Simulation summary

Formula & Space group & Case & Theory & Remark & Result \\
\hline
a-InZnO (In:Zn = 2:1) & - & O atom (bonded to 4 In; to 4 In and 1 Zn without the defect; 3.73 Å from the defect) at interstitial H (charge +1; as a hydroxyl; nearest metals In at 2.6 Å, In at 2.7 Å, In at 2.8 Å, In at 2.9 Å and In at 3.0 Å) & DFT (r2SCAN) & such values missed their lab check; a learned potential made the glass & ¹⁷O quadrupolar coupling constant C_Q 1.50 MHz; asymmetry η_Q of the quadrupole coupling tensor 0.53 \\
the reaction cyclo[C(CH2CH3)(SiH3)CHCHCHCH]* → cyclo[C(CH2CH3)(SiH2)CHCHCHCH]* + H* on Co/Si-terminated CoSi2(110) & - & - & harmonic transition-state theory on rev-vdW-DF2 & this method missed its lab check on barriers; the barrier may be too low, as DFT didn't follow the whole path; it probably has a faster way to split & log10 k_f(200 °C) in s⁻¹ 1.2; log10 k_f(300 °C) in s⁻¹ 3.1; log10 k_f(400 °C) in s⁻¹ 4.4; log10 of the reverse rate coefficient in s⁻¹ per surface site at 300 °C, for unit coverages of the reacting species -1.3; log10 of the reactive uptake coefficient per gas-surface collision at T = 300 °C -2.2 \\
In-Ga-Zn oxide (amorphous, 1:3:6 metal atomic ratio) & - & Zn atom (bonded to 4 O; 2.94 Å from the defect) at interstitial H (charge +1; as a hydroxyl; nearest metals Zn at 2.4 Å, Zn at 2.4 Å, Zn at 2.5 Å, In at 2.8 Å and Ga at 2.8 Å) & LAK on r2SCAN geometries & such values missed their lab check; a learned potential made the glass; includes a lasting rearrangement of the glass; the sign means little, as η is near 1 & C_Q(⁶⁷Zn) -14.4 MHz \\
V_O with 2 N substituting for 2 adjacent O, near the amorphous HfO₂/amorphous SiO₂ interface & - & 0.3 angstroms inside the HfO₂ (amorphous) from interface 1 & TASK & one site in one model; shallow levels aren't counted; involves a charge at which two N have bonded as N2 or its anion; the defect moves or rebonds away from this site; includes a wider rearrangement of the stack & most stable defect charge state with the Fermi energy at the amorphous HfO₂ valence-band edge 6 e; q at E_F = E_CBM of amorphous HfO₂ -2 e \\
GaN(0001) with OH (θ = 3/4) and H₂O (θ = 1/4) coadsorbed on separate top-layer Ga atoms & - & C atom (in C2H6In; bonded to 3 H and In; one of 2 alike) of the adsorbed product of the step O-H* + InMe3 → O-InMe2* + CH4, at a coverage of 0.95/nm² & r2SCAN+rVV10 & the slab has an unscreened polarization field; the surface is metastable, as it has a lower form; the product may have lower forms & d_C-H 1.09 Å; d_C-In 2.16 Å; height above the topmost non-hydrogen atom of the adsorbate-free surface 2.7 Å \\
the gas-phase protolysis SnCl4 + PH3 → Sn(PH2)Cl3 + HCl & - & - & transition-state theory with Eckart tunneling on r2SCAN-D4//ωB97X-D3(BJ) & the same calculation in ωB97M-V missed its lab check on rates & log10 k_HPL at 100 °C (k in cm³/molecule/s) -25.6; log10 k_HPL at 200 °C (k in cm³/molecule/s) -22.9; log10 k_HPL at 300 °C (k in cm³/molecule/s) -21.1; log10 k_HPL at 400 °C (k in cm³/molecule/s) -19.7 \\
Si3H8 adsorbed on Si-terminated Mo3Si(110) precovered with 3.0 CO per nm² & - & 1.35 nm² cell & optB88-vdW//rev-vdW-DF2 & the same calculation in rev-vdW-DF2 missed its lab check on clean surfaces; it may split as it lands & ΔE_ads (negative for stable adsorption) -1.99 eV; E_ads − E_ads(clean surface), positive if weaker -0.03 eV \\
ordered Hf₀.₅Zr₀.₅O₂ & Pc, #7 & W_Hf–Hᵢ complex, N↑ − N↓ equivalent to 1 μB at q = -2 and 0 μB at q = -3, higher-lying local minimum at q = -2 & DFT (r2SCAN) & such energies were too low in their lab check & vertical photoionization energy for electron emission from charge state -3 1.33 eV \\
wurtzite AlN & P6₃mc, #186 & point defect Ag_Al, charge state +1, 3 unpaired electrons & HSE06 (partly with r2SCAN force constants) + T-matrix & not checked against measurements; the defect's scattering is probably a little low; a charged defect's resonance can depend on the cell's size; leaves out scattering by the defect's spin or reorientation; from a small supercell, whose images affect the defect strongly & first (lowest) phonon-scattering resonance frequency, from phase shifts, whether sharp or broad 3.4 THz \\
a-GaZnO (Ga:Zn = 5:1) & - & O atom (bonded to 3 Ga at 1.85 to 1.88 Å), defect-free, melt-quenched sample 6 & LAK on r2SCAN geometries & such values missed their lab check; a learned potential made the glass & ¹⁷O quadrupolar coupling constant C_Q 5.53 MHz \\
the gas-phase oxidative addition Ir(acac)(CO) + H2S → IrH(acac)(SH)(CO) & - & acac: acetylacetonate & ωB97X-D3(BJ) & - & distance in the product between the formerly bonded S and H atoms 2.97 Å; BO_Mayer(S–H) of the broken bond in the product 0.05; length of the newly formed Ir–S bond in the product 2.28 Å; Mayer's bond order for the new iridium-sulfur bond in the reaction product 1.07; length of the newly formed Ir–H bond in the product 1.53 Å; Mayer's bond order for the new iridium-hydrogen bond in the reaction product 0.96 \\
the aqueous cleavage of the Si-H bond of SiH(SiH3)2-H (a cluster model of silicon) by HF & - & no further explicit waters, etchant at 1 mol/L, direct path with no adduct & ωB97M-V/SMD//B3LYP-D4 & this method missed its lab check & Gibbs free energy barrier at 25 °C (largest rise from the reactants or any preceding minimum) 169.2 kJ/mol; base-10 logarithm of the per-bond Eyring rate in s⁻¹ at 25 °C and an etchant concentration of 1 mol L⁻¹ -16.9; log_10 of the per-bond second-order Eyring rate constant (M⁻¹ s⁻¹) at 25 °C in the dilute limit -16.9 \\
amorphous SiO₂ with 4.1 OH/nm² & - & loss peak (mostly the O-C stretch of CH3 bonded to O; the higher in wavenumber of 2 such) in the infrared difference spectrum (after less before, reacting groups only, field normal to the surface, 20 cm-1 line width) of the step O-H* + O-Hf(OMe)3* → (O)2Hf(OMe)2* + MeOH (earlier: Hf(OMe)4 monomer binds at O-H and loses OMe as MeOH), cell area 1.5 nm² & r2SCAN+rVV10 & such values missed their lab check in r2SCAN+rVV10; one small patch, and a learned potential made the glass; the product may have lower forms & wave number (harmonic) 1151 cm^-1 \\
CO on H-precovered Co(0001) at one monolayer, H in fcc hollows & - & adsorbed without dissociation, 1.19/nm² & r2SCAN+rVV10 & not checked against measurements & binding energy to the surface (negative if bound) -0.64 eV \\
monoclinic ZrO₂ & - & Cl_O–Mg_Zr complex, charge -2, spin 1/2, on the O site with 3 Zr at a mean 2.09 Å, about C1 symmetry, nucleus: Zr with 7 O at 2.03 to 2.28 Å, 3.98 Å from the atom with the most spin & PBEsol on HSE06 geometries & - & local spin population from Voronoi analysis 0.033 electrons \\
zincblende GaAs & F4̄3m, #216 & Ga_As–Mg_Ga complex, charge -1, atom: Ga with 3 Ga at 2.38 Å and 1 Mg at 2.93 Å, part of the defect & HSE06 ΔSCF on r2SCAN geometries & such values missed their lab check, which had only other elements; one k-point can split like atoms by about 0.3 eV; less sure, as charge may have moved towards the hole & Ga 2p core-level shift relative to the perfect crystal -0.94 eV \\